DFT results

- Ru-on-Ru(0001) thermal ALD with a Ru(C₆H₆)(η⁴-1,3-C6H8) half-cycle followed by the (CH₃)₂NNH₂ half-cycle, doses: 10 Pa for 2 s then 100 Pa for 10 s, with 5 s purges, chd: 1,3-cyclohexadiene: a mean-field microkinetic model on optB88-vdW//rev-vdW-DF2 (worse than guessing on published processes) (remark: this model missed its lab check; the model has no sink for the precursor's carbon, so any that stays limits growth; no growth of Ru, with solid C favoured; that may be false, as this functional puts deposition too far uphill) net growth per cycle of ruthenium at a deposition temperature of 100 °C 0.00 atoms/nm², net growth per cycle of ruthenium at a deposition temperature of 200 °C 0.00 atoms/nm², net growth per cycle of ruthenium at a deposition temperature of 300 °C 0.00 atoms/nm²